Calculated properties

Zn6 cluster adsorbed on monolayer MoS<sub>2</sub>, without surface reaction; PBEsol (remark: the same calculation in r2SCAN+rVV10 missed its lab check; a larger cell may hold a lower, longer shape); relative energy of the upright or heaped isomer with respect to the flat-lying isomer: 0.31 eV